Calculated properties

formula, space group, functional, result
Hf₃Rh₂Pd, Cmmm, DFT (r2SCAN), principal component of the electric field gradient at the palladium site -2.08 ×10²¹ V/m²; η of the EFG at Pd 0.34; Pd NQCC (absolute value) 33.3 MHz; highest-frequency Pd NQR line 9.77 MHz
FeRh₂Pt₈, C2/m, DFT (r2SCAN), mean Bader charge on iron atoms 1.05 e; mean Bader charge on rhodium atoms 0.24 e; mean Bader charge on platinum atoms -0.19 e
Sr₂CaSiO, P4/mmm, DFT (r2SCAN), mean Bader charge on strontium atoms 1.34 e; mean Bader charge on calcium atoms 1.37 e; mean Bader charge on silicon atoms -2.50 e; mean Bader charge on oxygen atoms -1.55 e
Ag2SnTeSe2, Cmc21, r2SCAN+rVV10, single-crystal elastic constant C44 9.2 GPa; single-crystal elastic constant C55 8.9 GPa; single-crystal elastic constant C66 9.2 GPa
Ti₂PdPtCu₂Ga₂, P-4m2, DFT (r2SCAN), density ρ 9.68 g cm⁻³
VMnAl₂, F-43m, DFT (r2SCAN), mean Bader atomic volume of vanadium 13.1 Å3; mean Bader atomic volume of manganese 16.2 Å3; mean Bader atomic volume of aluminum 13.1 Å3
Ca₈Pt₂Si, Cm, DFT (r2SCAN), formation enthalpy -0.5 eV atom⁻¹
Pt4AuSe8, F-43m, DFT (r2SCAN), ε_2^inter(0.5 eV) 5.2; ε_2^inter(0.75 eV) 6.0; ε_2^inter(1 eV) 4.8; ε_2^inter(1.25 eV) 9.7; ε_2^inter(1.5 eV) 14; ε_2^inter(2 eV) 12
CsCr(PO₄)₂, C2/m, r2SCAN+U, formation enthalpy -2.2 eV atom⁻¹
Ba₂Au₄AlSi₃, P-4m2, DFT (r2SCAN), single-crystal elastic constant C11 140 GPa; single-crystal elastic constant C12 43.0 GPa; single-crystal elastic constant C13 62.7 GPa; single-crystal elastic constant C33 114 GPa; single-crystal elastic constant C44 55.9 GPa; single-crystal elastic constant C66 30.9 GPa
CuPS₃, P4₂/mnm, DFT (r2SCAN), effective mass of holes in the a–b plane 1.4 m_0; hole mass parallel to the c-axis 5.7 m_0
Ba₂MnTaO₆, Pnma, r2SCAN+U shifted to the HSE06 gap, refractive index n_a at 589 nm 2.31; refractive index along the b axis at 589 nm 2.27; c-axis refractive index at 589 nm 2.27